First-principles data

WC run on Ni2Ag3Al3 in P4mm (remark: doubtful: it includes the strain energy of another functional's geometry) finished: enthalpy of formation = -0.09 eV per atom
rSCAN run on LiLaVAs2 in Pmmm (remark: doubtful: it includes the strain energy of another functional's geometry) finished: enthalpy of formation = -0.87 eV per atom